Computed values

[DFT-r2SCAN] Pb2CaB6O12 (R-3): strong optical absorption onset E_onset at 10 μm⁻¹ = 5.474 eV, power reflection coefficient at 589 nm = 8.844 %, n at 589 nm = 1.847, extinction coefficient at 589 nm = 0.000, n at 193 nm = 2.287, extinction coefficient at 193 nm = 0.733
[MACE-MPA-0 (machine-learned potential)] Mo3Cr5 (P4/mmm, #123): incompressibility = 280 GPa
[PBEsol+DMFT] TiMnRh2 (Pmmm, #47): largest long-lived d-shell local moment in the paramagnetic state = 3.580 Bohr magnetons, highest instantaneous on-site magnetic moment of the d electrons = 3.744 Bohr magnetons
[PET-OMAD-S (machine-learned potential)] Zn4GeSb3 (Pm-3m, #221): elastic stiffness c11 = 138.3 GPa, elastic stiffness c12 = 23.03 GPa, elastic stiffness c44 = -7.70 GPa